First-principles data

- Li4SiGeS6 (Cm): LDA ΔH_mix relative to Li2GeS3 (Imm2) and Li2SiS3 (Imm2) -0.878 meV per atom